Simulation summary

According to DFT-r2SCAN, Ca$_2$LaTi$_3$N$_6$ (Pmmn) has a cell volume per atom of 13.4 Å³/atom.
At the DFT-r2SCAN level, Cu$_2$AuPSe$_4$ (I$\bar{4}$2m) shows a density ρ of 6.45 g/cm^3, a ΔE vs. competing phases of 58 meV per atom and an atomisation energy per atom of 3.21 eV/atom.